Compound, Case, Functional, Remark, Net spin moment of the cell [μB], Largest spin moment on one atom [μB]
wolframite-type nickel tungstate, "Se at the O position (next to 1 Ni and 2 W), 1 out of 16", GGA-PBEsol, "not the ground state; doubtful: the moment doesn't fit the electron count, so bands are partly filled on this k-mesh", 7.881, 1.530
chalcopyrite magnesium silicon phosphide, "Mo at the Si position, 1 out of 16", r²SCAN, -, 2, 1.226